Q: What does MACE-MPA-0 (machine-learned potential) give for ErSb₂O₄Cl (P4/mmm, tetragonal)?
A: The C44 is 26.56 GPa, the Hill-averaged Poisson ratio is 0.284, the longitudinal acoustic velocity (polycrystalline average) is 4.655 km s⁻¹, the aggregate shear-wave velocity V_S is 2.555 km s⁻¹ and the elastic-constant Debye temperature T_D is 340.8 K.

Task: estimate the HSE06 result for Ge4SiC (P3m1) (at 15 GPa).
Answer: theoretical electronic band gap 0.00 eV